First-principles data

heavily beryllium-doped 3C-SiC (F-43m, doping concentration 1.5×10²¹ cm⁻³, 3.12% C-site substitution), neutral dopants in a periodic supercell, lattice constants fixed at the undoped r2SCAN values, -42m site symmetry, without SOC by TASK on r2SCAN geometries (remark: not checked against measurements; another form is close in energy, and other methods may prefer it) => energy shift of the lowest minority-spin split CBM level relative to the undoped host 0.080 eV, minority-spin spectral weight of the lowest CBM sublevel 33 %, energy of the second-lowest minority-spin CBM-derived level relative to the undoped CBM 0.158 eV, CBM spectral weight in the second lowest of its split levels (minority spin) 63 %
Ge-doped diamond (Fd-3m) with [Ge] = 2.8×10²¹ cm⁻³ (1.56 at.% on C sites), regularly spaced neutral dopants, constrained to the pristine r2SCAN cell, no SO coupling by HSE06 on r2SCAN geometries (remark: not checked against measurements) => change in energy on doping of the lowest level arising from the conduction band edge splitting -0.081 eV, spectral weight (split conduction band edge, lowest level) 47 %, shift of the second-lowest split CBM level upon doping 0.022 eV, spectral weight (split conduction band edge, 2nd-lowest level) 49 %
F-43m ZnSe containing 6.9×10²⁰ cm⁻³ of In_Zn defects (3.12% of Zn sites), regularly spaced neutral dopants, constrained to the pristine r2SCAN cell, no SO coupling by TASK on r2SCAN geometries (remark: not checked against measurements; its carriers are neither clearly free nor bound; the conduction band edge is ill-defined) => shift ΔE of the lowest CBM-derived majority-spin level upon doping -0.546 eV, spectral weight carried by the lowest component of the split majority-spin conduction band edge 44 %, ΔE on doping (2nd-lowest sublevel of the split CB edge, majority spin) 0.219 eV, spectral weight of the second-lowest CBM-derived level (majority spin) 54 %
F-43m SiGe containing 3.7×10²⁰ cm⁻³ of S_Si defects (1.56% of Si sites), non-SOC calculation, atomically ordered alloy, regular array of charge-neutral dopants, local symmetry -43m, undoped lattice constants from r2SCAN by r²SCAN (remark: not checked against measurements; another form is close in energy, and other methods may prefer it; its carriers are neither clearly free nor bound; the conduction band edge is ill-defined) => change in energy on doping of the lowest level arising from the conduction band edge splitting -0.225 eV, spectral weight (split conduction band edge, lowest level) 33 %, shift of the second-lowest split CBM level upon doping 0.028 eV, spectral weight (split conduction band edge, 2nd-lowest level) 40 %, change in energy on doping of the third-lowest component of the split conduction band edge 0.146 eV, spectral weight of the third-lowest component of the split conduction band edge 25 %
SiGe (F-43m) with S on 3.12% of the Si sites (7.3×10²⁰ cm⁻³), ordered alloy, periodic array of neutral dopants, at the undoped r2SCAN lattice, site symmetry -43m, no spin-orbit coupling by TASK on r2SCAN geometries (remark: not checked against measurements; another form is close in energy, and other methods may prefer it; its carriers are neither clearly free nor bound; the conduction band edge is ill-defined) => change in energy on doping of the lowest level arising from the conduction band edge splitting -0.353 eV, spectral weight (split conduction band edge, lowest level) 33 %, shift of the second-lowest split CBM level upon doping -0.044 eV, spectral weight (split conduction band edge, 2nd-lowest level) 25 %, change in energy on doping of the third-lowest component of the split conduction band edge 0.168 eV, spectral weight of the third-lowest component of the split conduction band edge 39 %
AlN (space group P63mc) doped with 1.3×10²¹ cm⁻³ Pb (2.78% of the Al sublattice), periodic array of neutral dopants, at the undoped r2SCAN lattice, no spin-orbit coupling by TASK on r2SCAN geometries (remark: not checked against measurements; the conduction band edge is ill-defined) => energy shift of the lowest minority-spin split CBM level relative to the undoped host -2.386 eV, minority-spin spectral weight of the lowest CBM sublevel 18 %, energy of the second-lowest minority-spin CBM-derived level relative to the undoped CBM 0.208 eV, CBM spectral weight in the second lowest of its split levels (minority spin) 80 %
2H-MoTe2 (P63/mmc) doped on the Mo site to Re/(Re + Mo) = 12.5% (1.6×10²¹ cm⁻³), bulk layered, fixed cell of the undoped crystal (r2SCAN+rVV10), periodic neutral dopants, C2v site, SOC excluded by HSE06 on r2SCAN+rVV10 geometries (remark: not checked against measurements; another form is close in energy, and other methods may prefer it; the conduction band edge is ill-defined) => energy shift of the lowest minority-spin split CBM level relative to the undoped host -0.125 eV, minority-spin spectral weight of the lowest CBM sublevel 41 %, energy of the second-lowest minority-spin CBM-derived level relative to the undoped CBM 0.025 eV, CBM spectral weight in the second lowest of its split levels (minority spin) 47 %
carbon-doped c-BN (F-43m) (C on 3.12% of N sites, 2.7×10²¹ C atoms per cm³), neutral dopants in a periodic supercell, lattice constants fixed at the undoped r2SCAN values, -43m site symmetry, without SOC by r²SCAN (remark: not checked against measurements; another form is close in energy, and other methods may prefer it) => change in energy on doping of the lowest level arising from the conduction band edge splitting 0.083 eV, spectral weight (split conduction band edge, lowest level) 67 %, shift of the second-lowest split CBM level upon doping 0.187 eV, spectral weight (split conduction band edge, 2nd-lowest level) 33 %
Sn-doped diamond (Fd-3m) with [Sn] = 2.8×10²¹ cm⁻³ (1.56 at.% on C sites), regularly spaced neutral dopants, constrained to the pristine r2SCAN cell, no SO coupling by r²SCAN (remark: not checked against measurements) => change in energy on doping of the lowest level arising from the conduction band edge splitting -0.094 eV, spectral weight (split conduction band edge, lowest level) 47 %, shift of the second-lowest split CBM level upon doping 0.036 eV, spectral weight (split conduction band edge, 2nd-lowest level) 44 %
2H-MoTe2 (P63/mmc) with I on 2.08% of the Te sites (5.4×10²⁰ cm⁻³), bulk layered crystal, periodic array of neutral dopants, at the undoped r2SCAN+rVV10 lattice, no spin-orbit coupling by LAK on r2SCAN+rVV10 geometries (remark: not checked against measurements) => shift ΔE of the lowest CBM-derived majority-spin level upon doping -0.114 eV, spectral weight carried by the lowest component of the split majority-spin conduction band edge 58 %, ΔE on doping (2nd-lowest sublevel of the split CB edge, majority spin) 0.017 eV, spectral weight of the second-lowest CBM-derived level (majority spin) 28 %, third-lowest conduction band edge sublevel shift on doping (majority spin) 0.061 eV, majority-spin spectral weight of the third-lowest split conduction-band-edge level 9 %
F-43m InSb containing 9.0×10²⁰ cm⁻³ of O_Sb defects (6.25% of Sb sites), periodically repeated neutral impurity, at the pure host's r2SCAN+rVV10 lattice constants, SOC not included by TASK on r2SCAN geometries (remark: not checked against measurements; its carriers are neither clearly free nor bound; the conduction band edge is ill-defined) => change in energy on doping of the lowest level arising from the conduction band edge splitting -1.177 eV, spectral weight (split conduction band edge, lowest level) 55 %, shift of the second-lowest split CBM level upon doping 1.251 eV, spectral weight (split conduction band edge, 2nd-lowest level) 39 %
2H-MoS2 (P63/mmc) with Sb on 6.25% of the S sites (2.3×10²¹ cm⁻³), bulk layered crystal, periodic array of neutral dopants, at the undoped r2SCAN+rVV10 lattice, no spin-orbit coupling by LAK on r2SCAN+rVV10 geometries (remark: not checked against measurements; its carriers are neither clearly free nor bound) => energy shift of the lowest minority-spin split CBM level relative to the undoped host -0.006 eV, minority-spin spectral weight of the lowest CBM sublevel 58 %, energy of the second-lowest minority-spin CBM-derived level relative to the undoped CBM 0.034 eV, CBM spectral weight in the second lowest of its split levels (minority spin) 14 %, energy shift with doping of the third-lowest level split from the conduction band edge (minority spin) 0.134 eV, minority-spin spectral weight of the third-lowest level of the split bottom of the conduction band 17 %
heavily selenium-doped 3C-SiC (F-43m, doping concentration 1.5×10²¹ cm⁻³, 3.12% C-site substitution), regularly spaced neutral dopants, constrained to the pristine r2SCAN cell, no SO coupling by TASK on r2SCAN geometries (remark: not checked against measurements) => change in energy on doping of the lowest level arising from the conduction band edge splitting -0.777 eV, spectral weight (split conduction band edge, lowest level) 32 %, shift of the second-lowest split CBM level upon doping 0.008 eV, spectral weight (split conduction band edge, 2nd-lowest level) 66 %
Bi-substituted In2O3 (Ia-3, 3.12% of In atoms replaced, dopant density 9.5×10²⁰ cm⁻³), neutral impurity under periodic boundary conditions, site surrounded by 6 O, site-symmetry group -3, cell held at the undoped r2SCAN lattice, without spin-orbit coupling by LAK on r2SCAN geometries (remark: not checked against measurements; another form is close in energy, and other methods may prefer it; the conduction band edge is ill-defined) => change in energy on doping of the lowest level arising from the conduction band edge splitting -1.141 eV, spectral weight (split conduction band edge, lowest level) 34 %, shift of the second-lowest split CBM level upon doping 0.436 eV, spectral weight (split conduction band edge, 2nd-lowest level) 64 %
4H-SiC (P63mc) with Tl on 6.25% of the Si sites (3.0×10²¹ cm⁻³), periodic array of neutral dopants, site beside 4 C (hexagonal), at the undoped r2SCAN lattice, site symmetry 3m, no spin-orbit coupling by HSE06 on r2SCAN geometries (remark: not checked against measurements; another form is close in energy, and other methods may prefer it; the conduction band edge is ill-defined) => energy shift of the lowest minority-spin split CBM level relative to the undoped host -0.092 eV, minority-spin spectral weight of the lowest CBM sublevel 21 %, energy of the second-lowest minority-spin CBM-derived level relative to the undoped CBM 0.142 eV, CBM spectral weight in the second lowest of its split levels (minority spin) 23 %, energy shift with doping of the third-lowest level split from the conduction band edge (minority spin) 0.587 eV, minority-spin spectral weight of the third-lowest level of the split bottom of the conduction band 33 %
orthorhombic Pmc2₁ MgZnO2 with Hf at 2.6×10²¹ cm⁻³ on 12.5% of Zn sites, ordered alloy, neutral dopants in a periodic supercell, undoped r2SCAN lattice parameters, without SOC by LAK on r2SCAN geometries (remark: not checked against measurements; the host is distorted throughout the cell; the conduction band edge is ill-defined) => change in energy on doping of the lowest level arising from the conduction band edge splitting -0.949 eV, spectral weight (split conduction band edge, lowest level) 54 %, shift of the second-lowest split CBM level upon doping 1.378 eV, spectral weight (split conduction band edge, 2nd-lowest level) 36 %
2H-WS2 (P63/mmc) with a substitutional Cl_S density of 7.7×10²⁰ cm⁻³ (2.08% of the S sublattice), bulk van der Waals crystal, ordered neutral dopants, lattice fixed at undoped-host r2SCAN+rVV10 values, 3m site, without spin-orbit coupling by TASK on r2SCAN+rVV10 geometries (remark: not checked against measurements; another form is close in energy, and other methods may prefer it; its carriers are neither clearly free nor bound; the conduction band edge is ill-defined) => shift ΔE of the lowest CBM-derived majority-spin level upon doping -0.299 eV, spectral weight carried by the lowest component of the split majority-spin conduction band edge 18 %, ΔE on doping (2nd-lowest sublevel of the split CB edge, majority spin) -0.096 eV, spectral weight of the second-lowest CBM-derived level (majority spin) 18 %, third-lowest conduction band edge sublevel shift on doping (majority spin) -0.055 eV, majority-spin spectral weight of the third-lowest split conduction-band-edge level 23 %